Simulation summary

## tetragonal ordered Cd₀.₂₅Zn₀.₇₅Te (space group #121)
r²SCAN results
theoretical density: 5.65 g cm⁻³
formation energy with respect to competing phases: 7 meV/atom
atomization energy per atom: 2.38 eV/atom

## monoclinic LiCoSi₂O₆ (space group #15), (100) slab, without spin polarization
r²SCAN results
remark: may be polar
γ_surf: 1.91 J/m^2

## monoclinic ordered Hg₀.₅Cd₀.₅As₂ (space group #7)
r2SCAN+rVV10 results
magnetic moment per atom: 0.00 μB per atom

## trigonal Pb₈Tb₁₈CoI₁₈ (space group #164)
r2SCAN+rVV10 results
remark: 4f levels left out
theoretical energy gap: 0.00 eV

## tetragonal Y₅Rh₂Pd₁₃ (space group #123)
r²SCAN results
atomic volume: 17.1 Å^3/atom

## triclinic SrCaYTaO₆ (space group #2)
r²SCAN results
modulus of elasticity in shear: 80 GPa
Young modulus: 205 GPa

## tetragonal Ta₂NbRe₂ (space group #139)
r²SCAN results
atomic volume: 16.6 Å^3/atom

## orthorhombic La₃Ru (space group #62), (011) slab
r²SCAN results
γ_surf: 0.71 J/m^2

## monoclinic KSr₇Cu₄(AsO₄)₇(SO₄) (space group #6)
r2SCAN+U results
theoretical density: 4.10 g cm⁻³
formation energy with respect to competing phases: 18 meV/atom

## tetragonal TaNbPb (space group #129)
r²SCAN results
modulus of elasticity in shear: 28 GPa
Young modulus: 74 GPa

## monoclinic LiPrSi₂O₆ (space group #15)
HSE results
remark: 4f levels left out
theoretical energy gap: 6.63 eV

## hexagonal Co₃Ni₂BeGe₃ (space group #193), (101̄0) slab
PET-MAD, on structures that it relaxed and DFT didn't results
remark: on (10−10), next to Co and Ni
MLIP energy of adjacent coadsorbed H₂ fragments (MLIP-relaxed structures): -0.05 eV

## CsGaSe₂-mC64, (101̄) slab
r2SCAN+rVV10 results
γ_surf: 0.42 J/m^2

## Hg2CdTe2S (space group Cmc21)
HSE results
theoretical energy gap: 0.66 eV

## cubic ordered Zr₀.₅Ti₀.₅Co₂ (space group #216)
r²SCAN results
theoretical density: 7.83 g cm⁻³
formation energy with respect to competing phases: 63 meV/atom
atomization energy per atom: 5.10 eV/atom
DOS at the Fermi level: 0.62 per eV per atom

## tetragonal Gd₅IrTe₄ (space group #87), (001) slab
r2SCAN+rVV10 results
work function: 3.10 eV

## hexagonal LiBaP (space group #194), (101̄1) slab, slab: large
the study of adsorption in HSE06+D4 (starting from r2SCAN's structures) results
E_ads of CO (HSE06+D4): -1.01 eV

## CsCl-type iron monosilicide, neutral Fe vacancy
r²SCAN results
vacancy formation energy of the least electronegative element: 0.53 eV
change in net magnetic moment per vacancy: 0.00 Bohr magnetons

## Ca5LaGe3 (space group P3m1)
GGA-PBEsol results
modulus of elasticity in shear: 23 GPa
Young modulus: 57 GPa

## monoclinic ordered TaGa₂.₅Al₀.₅ (space group #4), (100) slab
r²SCAN results
remark: on (100), C next to Ta, H to Ga and Ta
r2SCAN dissociative adsorption energy of CH₄ (adjacent fragments): 0.25 eV

## Bi4SeS2 (space group R-3m), (0001) surface
r²SCAN results
r²SCAN adsorption energy E_ads of molecularly adsorbed H₂O: -0.21 eV

## tetragonal ordered Ba₀.₅Ca₀.₅H₂ (space group #129)
r²SCAN results
remark: without LO-TO splitting
highest optical phonon frequency at Γ: 1092 1/cm

## TiTaB3 (space group Cmcm), (111) surface
GGA-PBEsol results
work function: 4.33 eV

## triclinic Cu₁₅Mg₈GaSi₈Se₂₄S₈ (space group #1), (001) slab
r²SCAN results
γ_surf: 0.38 J/m^2

## hexagonal Ca₂TiO₃ (space group #194)
r²SCAN results
theoretical energy gap: 0.57 eV

## rhombohedral Ba₂TaSbO₆ (space group #146), (101̄7) slab
r²SCAN results
γ_surf: 0.40 J/m^2

## tetragonal LiAgZnSnTe₄ (space group #82)
r2SCAN+rVV10 results
modulus of elasticity in shear: 14 GPa
Young modulus: 37 GPa

## monoclinic ordered Hg₀.₅Cd₀.₅P₂ (space group #14)
HSE results
theoretical energy gap: 0.95 eV

## monoclinic K₇Sc₈SbSe₁₈ (space group #12)
r2SCAN+rVV10 results
theoretical density: 3.93 g cm⁻³
formation energy with respect to competing phases: 16 meV/atom
atomization energy per atom: 4.39 eV/atom

## tetragonal MgGaIO₆ (space group #102)
G0W0 from r2SCAN results
theoretical G0W0 band gap: 3.64 eV

## YAuO2 (space group R-3m)
r²SCAN results
energy of the next band above the CBM at the same k-point, relative to the CBM: 1.87 eV
minimum splitting between the top two valence bands near the VBM: 0.48 eV
hole effective mass in the lightest direction: 0.74 m_0
effective hole mass m_h* along the direction of largest mass: 5.10 m_0
splitting between the spin-up and spin-down valence band maxima: 0.00 eV
energy separation to the next band at the valence band maximum: 0.59 eV

## triclinic LaAlBr₆ (space group #2)
r²SCAN results
atomic volume: 39.1 Å^3/atom